- orthorhombic Cd5S3Te2 (Imm2, #44): PET-OMat-S (machine-learned potential) Hill-averaged shear modulus GH 16.51 GPa, isotropic Young's modulus in the Voigt–Reuss–Hill (VRH) scheme 44.03 GPa, Poisson's ratio (Voigt–Reuss–Hill average) 0.333, speed of sound (longitudinal, polycrystalline) 3.602 km/s, shear sound speed (polycrystalline) 1.802 km/s, Debye temperature ΘD from the average sound velocity 194.1 K
- Rh3Co5 (P2/m): SevenNet-0 (machine-learned potential) Hill-averaged shear modulus GH 55.95 GPa, isotropic Young's modulus in the Voigt–Reuss–Hill (VRH) scheme 151.8 GPa, Poisson's ratio (Voigt–Reuss–Hill average) 0.357, speed of sound (longitudinal, polycrystalline) 4.924 km/s, shear sound speed (polycrystalline) 2.323 km/s, Debye temperature ΘD from the average sound velocity 339.2 K
- monoclinic Zn5Cd3S2Se4Te2 (Cm, #8): MACE-MPA-0 (machine-learned potential) Hill-averaged shear modulus GH 18.72 GPa, isotropic Young's modulus in the Voigt–Reuss–Hill (VRH) scheme 49.50 GPa, highest Gamma-point phonon wavenumber of the calculated cell 238.0 cm-1, mixing energy relative to Cd4SSe2Te and Zn4SSe2Te in the Amm2 structure 17.63 meV atom⁻¹, Poisson's ratio (Voigt–Reuss–Hill average) 0.322, speed of sound (longitudinal, polycrystalline) 3.755 km/s
- Ba2CaO3 (Immm): GGA-PBEsol Hill-averaged shear modulus GH 42.71 GPa, isotropic Young's modulus in the Voigt–Reuss–Hill (VRH) scheme 109.1 GPa, Poisson's ratio (Voigt–Reuss–Hill average) 0.278, speed of sound (longitudinal, polycrystalline) 5.018 km/s, shear sound speed (polycrystalline) 2.784 km/s, Debye temperature ΘD from the average sound velocity 350.9 K
- ZrGe3O8 (P2): r²SCAN Hill-averaged shear modulus GH 85.85 GPa, isotropic Young's modulus in the Voigt–Reuss–Hill (VRH) scheme 229.5 GPa, mixing energy relative to GeO2 and ZrO2 in the Pbcn structure 46.90 meV atom⁻¹, Poisson's ratio (Voigt–Reuss–Hill average) 0.336, speed of sound (longitudinal, polycrystalline) 7.556 km/s, shear sound speed (polycrystalline) 3.752 km/s
- tetragonal Ti2Pd3Ag (P4/mmm, #123): MACE-MPA-0 (machine-learned potential) Hill-averaged shear modulus GH 34.96 GPa, isotropic Young's modulus in the Voigt–Reuss–Hill (VRH) scheme 95.84 GPa, C11 161.3 GPa, C12 87.76 GPa, C13 113.3 GPa, C33 167.3 GPa
- tetragonal CoAlGe (P4/nmm, #129): PET-OMat-S (machine-learned potential) Hill-averaged shear modulus GH 61.42 GPa, isotropic Young's modulus in the Voigt–Reuss–Hill (VRH) scheme 157.4 GPa, C11 190.7 GPa, C12 52.78 GPa, C13 88.32 GPa, C33 271.9 GPa
- tetragonal Ca4GeS5 (I4, #79): PET-OMAD-S (machine-learned potential) Hill-averaged shear modulus GH 37.01 GPa, isotropic Young's modulus in the Voigt–Reuss–Hill (VRH) scheme 91.28 GPa, C11 125.1 GPa, C12 29.43 GPa, C13 19.43 GPa, C33 126.9 GPa
- hexagonal Sc6RhAs2 (P-62m, #189): SevenNet-0 (machine-learned potential) Hill-averaged shear modulus GH 15.95 GPa, isotropic Young's modulus in the Voigt–Reuss–Hill (VRH) scheme 44.93 GPa, C11 118.1 GPa, C12 77.34 GPa, C13 65.43 GPa, C33 93.79 GPa
- In2GeTe (I-42d): PET-OMat-S+D3(BJ) (machine-learned potential) Hill-averaged shear modulus GH 18.41 GPa, isotropic Young's modulus in the Voigt–Reuss–Hill (VRH) scheme 47.96 GPa, C11 54.62 GPa, C12 33.31 GPa, C13 32.61 GPa, C33 59.06 GPa
- monoclinic Pd2InSb (P21/c, #14): SevenNet-l3i5 (machine-learned potential) Hill-averaged shear modulus GH 19.44 GPa, isotropic Young's modulus in the Voigt–Reuss–Hill (VRH) scheme 54.63 GPa, Poisson's ratio (Voigt–Reuss–Hill average) 0.405, speed of sound (longitudinal, polycrystalline) 3.618 km/s, shear sound speed (polycrystalline) 1.445 km/s, Debye temperature ΘD from the average sound velocity 179.4 K
- orthorhombic La2PbO5 (Pbam, #55): HSE Hill-averaged shear modulus GH 63.12 GPa, isotropic Young's modulus in the Voigt–Reuss–Hill (VRH) scheme 165.6 GPa, Poisson's ratio (Voigt–Reuss–Hill average) 0.311, speed of sound (longitudinal, polycrystalline) 5.252 km/s, shear sound speed (polycrystalline) 2.748 km/s, Debye temperature ΘD from the average sound velocity 379.5 K